Computed values

Crystal; System; Method; Remark; Result
cubic BAs; chlorine substituting for arsenic, each chemical potential set to the energy per atom of the pure element; r2SCAN with HSE06 band edges; "a lower state may be missing; not checked against measurements"; "defect formation enthalpy with the Fermi energy at midgap 4.11 eV; defect charge state q (EF at midgap) 0.00 e"
clean (0001) facet of Ru; "reaction [C4H9S]* + Hf(MeCp)2Me(OMe) → Me* + [C4H9S]Hf(MeCp)2(OMe) (Hf(MeCp)2Me(OMe) = methoxo(methyl)bis(methylcyclopentadienyl)hafnium) at a full inhibitor layer of butanethiol (bound by BuSH → C4H9S* + ½ H2; 5.7 per nm²), less one molecule per cell,, A = 1.57 nm², P = 10 Pa"; transition-state theory on optB88-vdW//r2SCAN+rVV10; "not checked against measurements; from a constrained structure, not a true saddle; the final products' energy is unknown; with estimated vibrations"; "log10 of the net turnover frequency in s⁻¹ at 150 °C, neglecting competing reactions -38.9; log10 of the net turnover frequency in s⁻¹ at 250 °C, neglecting competing reactions -32.3; log10 of the net turnover frequency in s⁻¹ at 350 °C, neglecting competing reactions -27.8"